Simulation summary

- acetylacetone (enol) adsorbed on amorphous SiO2 with 4.1 F per nm², 0.69 intact molecules per nm²: HSE06-D3//r2SCAN+rVV10 (remark: not checked against measurements; one small patch, and a learned potential made the glass; the surface is metastable, as it has a lower form) adsorption energy, defined as E(adsorbate/surface) − E(surface) − E(free adsorbate) -0.81 eV
- AlEt3 adsorbed on Ge(100)-(2×1), with one Cl on each dimer atom, 0.78 intact molecules per nm²: r2SCAN+rVV10 (remark: not checked against measurements; counts from the monomer, though the vapour can be largely dimers; at best metastable, as a reacted form is lower in r2SCAN+rVV10) adsorption energy, defined as E(adsorbate/surface) − E(surface) − E(free adsorbate) -0.57 eV